Computed values

crystal; symmetry; system; method; remark; result
monoclinic hafnium dioxide; P21/c; N_O–Mg_Hf; PBE0; -; metastable (−2/−3) defect level above the top of the valence band 2.95 eV
monoclinic zirconium oxide; P21/c; Ca_Zr; HSE; the host may rearrange around Ca_Zr(0); "metastable (0/−1) defect level above the top of the valence band 1.67 eV; metastable (0/−1) defect level below the bottom of the conduction band 3.54 eV"